Calculated properties

Within LAK on r2SCAN geometries, MgZnO2 (Pmc2₁) with Mo replacing 3.12% of the Zn atoms, a dopant density of 6.6×10²⁰ cm⁻³ (ordered alloy, periodic array of neutral dopants, at the undoped r2SCAN lattice, site symmetry 1, no spin-orbit coupling) (remark: not checked against measurements; another form is close in energy, and other methods may prefer it) is found to have a computed mean energy of the second-lowest majority-spin Mo d level in the gap (above the valence band edge) of 2.56 eV, a computed bottom of the second-lowest majority-spin Mo d level in the gap (above the valence band edge) of 2.53 eV, a computed top of the second-lowest majority-spin Mo d level in the gap (above the valence band edge) of 2.57 eV, a filling of the second-lowest majority-spin Mo d level in the gap of 100 % and a share on Mo of the second-lowest majority-spin Mo d level in the gap of 69 %.